First-principles data

VBr3, sheet by PBE+U → largest spin moment on one atom 2.131 μB
SrAsFeReO6 in R3 by DFT (PBE) → energy of formation -1.58 eV/atom